First-principles data

In2NP (Cm, No. 8) was studied in SCAN (remark: doubtful: it includes the strain energy of another functional's geometry), where its formation energy equals -0.10 eV per atom. RuCo6Ag3 (P3m1, No. 156) was studied in MACE-MPA-0 (machine-learned potential), where its formation energy equals 0.26 eV per atom. ZrTiSe2S2 (P2/m, No. 10) was studied in SCAN+rVV10 (remark: doubtful: it includes the strain energy of another functional's geometry), where its formation energy equals -1.54 eV per atom. WTi2Se6 (P-31m, No. 162) was studied in SCAN, where its formation energy equals -0.76 eV per atom. Within r2SCAN, CaPb2Te3 (Immm, No. 71) is found to have a formation energy of -0.97 eV per atom. Ga5As2P3 (I-4m2, No. 119) was studied in PBEsol, where its formation energy equals -0.36 eV per atom. NaZnBi (P4/nmm, No. 129) was studied in PET-MAD-S 1.6 (machine-learned potential), where its formation energy equals -0.29 eV per atom. Ag3Ge (Pmmn, No. 59) was studied in r2SCAN, where its formation energy equals 0.12 eV per atom. Within r2SCAN, InScGe2O7 (C2, No. 5) is found to have a formation energy of -2.33 eV per atom. Within PBEsol, Ba3ZnN2O (P4/mmm, No. 123) is found to have a formation energy of -1.11 eV per atom. Within LDA, ZrVNi2Si4 (P4mm) (remark: doubtful: it includes the strain energy of another functional's geometry) is found to have a formation energy of -0.62 eV per atom. TlCuGa2Te4 (I-42m, No. 121) was studied in r2SCAN+SOC (remark: doubtful: it includes the strain energy of another functional's geometry), where its formation energy equals -0.17 eV per atom.